the F-transfer step from adsorbed SiH₂F₂ to the Rh(100) surface, SiH₂F₂* → SiH₂F* + F* was studied in RPBE//rev-vdW-DF2 (remark: the path may rise further; it probably has a faster way to split; only an estimate, as no saddle converged; a reactant or product has no intact minimum; further bonds break past the saddle), where its transition-state energy relative to the gas-phase reactant equals 0.23 eV.
O₂* → 2 O* on O-precovered Ir(211) (9.1 O/nm²) (1.09 nm² surface supercell) was studied in RPBE//rev-vdW-DF2 (remark: the layer has a lower arrangement that the search missed; the layer rearranges into a higher form than its reference, and a lower one may exist; the search may have missed a lower arrangement of the layer; any barrier to entering the layer is left out), where its transition-state energy relative to the gas-phase reactant equals 0.18 eV.
Within rev-vdW-DF2, the cleavage of adsorbed CH₃CH₂OH to adsorbed CH₃CHOH plus adsorbed H on Mo(110) precovered to 1.1 PhMe per nm² (1.75 nm² surface supercell) (remark: this method missed its lab check on clean surfaces' barriers; any barrier to entering the layer is left out) is found to have a transition-state energy relative to the gas-phase reactant of -0.16 eV.
Within r²SCAN+rVV10//rev-vdW-DF2, CH₃CH₂I(ad) → CH₂CH₂I(ad) + H(ad) on Cp/Ru(0001) (Cp precoverage 1.9 × 10¹⁴ cm⁻²) (1.59 nm² surface supercell) (remark: the same calculation in rev-vdW-DF2 missed its lab check on clean surfaces' barriers; any barrier to entering the layer is left out; the saddle is mainly another motion than the bond's breaking; a reactant or product has no intact minimum; further bonds break past the saddle) is found to have a transition-state energy relative to the gas-phase reactant of -1.29 eV.